Simulation summary

monoclinic VNi$_2$Te$_3$ [P2$_1$/m, #11], two-dimensional (2D) nanosheet, layer number N = 1 | DFT-LDA | WF: 4.70 eV
orthorhombic Ba$_2$CuO$_3$ [Immm, #71], scandium-for-copper substitution ($\mathrm{Sc_{Cu}}$), 1 in every 5 substituted | r²SCAN+SOC (remark: doubtful: it includes the strain energy of another functional's geometry) | substitution energy E$_{sub}$: -4.65 eV
tetragonal PtNiGe [P4/nmm, #129] | HSE12s | N(E) within ~0.4 eV of E$_F$: 0.126 states/eV per atom
(110)-oriented tetragonal Pb$_4$GeTe$_5$ surface [I4, #79], 14.2 Å slab | AM05 (remark: doubtful: it includes the strain energy of another functional's geometry) | E$_{surf}$: 0.28 J/m²
ZrFeRhGa [F-43m] | r2SCAN meta-GGA | cell volume per atom: 14.6 Å3/atom
(001)-oriented orthorhombic FeZn$_2$ surface [Cmcm, #63], 4.2 Å slab | HSE06 hybrid DFT (remark: doubtful: it includes the strain energy of another functional's geometry) | E$_{surf}$: 1.06 J/m²
Sn2AgAu3In2Bi2 [P3m1] | r2SCAN meta-GGA | cell volume per atom: 28.3 Å3/atom
orthorhombic YGa$_4$ [Imma, #74] | r²SCAN+SOC (remark: doubtful: it includes the strain energy of another functional's geometry) | heat of formation: -0.44 eV atom⁻¹
rhombohedral Mg$_4$Pt$_3$ [R$\bar{3}$m, #166] | r²SCAN+SOC | cell volume per atom: 17.3 Å3/atom
hexagonal ZrI$_3$ (zirconium triiodide) [P6$_3$/mcm, #193], tellurium-for-iodine substitution ($\mathrm{Te_{I}}$), 16.7% Te-doped | DFT-LDA | computed gap between the highest occupied and lowest unoccupied levels: 0.000 eV
HfZrTi2Se8 [C2/m], sheet, 1 layer | HSE06+D3(BJ) | computed band gap: 0.59 eV
cubic YPd$_7$ [Fm$\bar{3}$m, #225], lanthanum-for-yttrium substitution ($\mathrm{La_{Y}}$), 1 in every 4 substituted | HSE06 hybrid DFT | N(E) within ~0.4 eV of E$_F$: 0.724 states/eV per atom